Compound  Symmetry  System  Theory  Remark  Result
zinc blende ZnSe  -  germanium at the zinc position, most stable configuration of each charge state  DFT-HSE06  not checked against measurements  isotropic elastic dipole in charge state 0 (positive for lattice expansion) 6.1 eV
zinc blende InP  F4̄3m  interstitial titanium atom, at the global minimum of its migration energy profile  DFT-HSE06  the same calculation in r2SCAN missed its lab check  principal value of the isotropic elastic dipole tensor, P, for q = +4 and EF = E_VBM (positive = expansive) 13.4 eV